Simulation summary

Ge(111), with one H on each top Ge atom, etch step (*Ge)GeH2(OH) + HF(g) → *GeH + GeH2F(OH)(g) (HF breaking the last Ge-Ge back bond), 1.25 nm² cell
functional: rev-vdW-DF2//r2SCAN+rVV10
remark: r2SCAN+rVV10 missed its lab check on barriers
activation barrier (from the adsorbed state): 1.86 eV
transition-state energy (relative to the separated reactants): 1.34 eV
reverse barrier (from the adsorbed products): 1.57 eV

β-Si3N4(0001) with 6.0 NH2 and 6.0 NH per nm², etch step (*N)2(*NH)GeF + HCl(g) → (*N)2GeClF···*NH2 (HCl adding across the Ge-N back bond (to *NH); Ge in place of the reacting Si atom), 1.50 nm² cell
functional: HSE06-D3(BJ)//r2SCAN+rVV10
remark: r2SCAN+rVV10 missed its lab check on barriers; a higher saddle may lie on the way; a proton is already shared or passed in the adsorbed state
activation barrier (from the adsorbed state): 1.36 eV

amorphous SiO2 with 4.1 OH per nm², etch step (*O)3SiF + HF(g) → (*O)2SiF2 + *OH (HF breaking the Si-O back bond), at a site where one Si atom starts bonded to F at 1.58, O at 1.60, O at 1.61, O at 1.63 Å, 1.45 nm² cell
functional: ωB97M-V//r2SCAN+rVV10
remark: r2SCAN+rVV10 missed its lab check on barriers; one patch of a glass that a learned potential made; one site of one small amorphous model; the reference surface relaxed to a lower form; the surface is metastable, as it has a lower form
activation barrier (from the adsorbed state): 1.42 eV

slab of Si(110) whose top-layer atoms are each capped with one H, etch step Cl2(g) → Cl (held as an anion, near the surface but with no covalent bond to it) + Cl (on the site's neighbour Si), with the surface's Si-Si parted, and Si-H formed (the first reaction of Cl2 near the Si-Si chain bond of (*Si)(*SiH)2SiH), 1.25 nm² cell
functional: r2SCAN+rVV10
remark: this method missed its lab check on barriers; a lower path may exist; another bond may react more easily; the path was followed in a higher electronic state
activation barrier (from the adsorbed state): 0.74 eV
transition-state energy (relative to the separated reactants): 0.54 eV
reverse barrier: 0.39 eV
overall barrier (largest rise from any state to a later one): 0.74 eV